orthorhombic Cu2HgSnTe4 (P2_12_12_1)
functional: a learned potential, on a structure that the potential relaxed and DFT didn't
volume after relaxation with a machine-learning interatomic potential instead of DFT: 29.48 Å^3/atom
E$_f$ (MLIP energy and geometry, not DFT-relaxed): -0.169 eV per atom
MLP-predicted formation energy with respect to competing phases for a structure relaxed by the MLP only, without DFT: 38 meV per atom

trigonal RbHf$_8$N$_9$ (P$\bar{3}$m1, trigonal)
functional: r²SCAN
atomic volume: 13 Å^3/atom

hexagonal CsLaV$_2$O$_7$ (P6$_3$/mmc, hexagonal)
functional: r²SCAN
net spin moment: 0.0 μ_B/atom

Ba3MoO6 (P1)
functional: r²SCAN
calculated energy gap: 2.6 eV

rhombohedral Ba$_3$Sr$_9$Bi$_4$Br$_{12}$ (R$\bar{3}$m, rhombohedral)
functional: HSE06
E$_{form}$: -1.9 eV per atom

triclinic Os$_4$ZnAl$_6$Si (P1, triclinic)
functional: r²SCAN
E$_{coh}$: 5.54 eV per atom

monoclinic ScZr$_{11}$N$_{16}$ (Pm, monoclinic)
functional: r²SCAN
net spin moment: 0.0 μ_B/atom

hexagonal LiCaAs (P$\bar{6}$2m, hexagonal)
functional: r2SCAN+rVV10
ρ: 3.27 g/cm3
decomposition energy ΔE$_d$ (compound minus competing phases): 7 meV per atom
E$_{coh}$: 3.53 eV per atom

V2Mo2O11 (P-1)
functional: r²SCAN
E$_{form}$: -2.2 eV per atom

hexagonal ScRh$_6$SiAs$_3$ (P$\bar{6}$m2, hexagonal)
functional: r²SCAN
net spin moment: 0.0 μ_B/atom

orthorhombic YWN$_3$ (Pna2$_1$, orthorhombic)
functional: r²SCAN
net spin moment: 0.0 μ_B/atom

Ba2PtAu2 (Cmcm)
functional: GGA-PBEsol
E$_{form}$: -0.7 eV per atom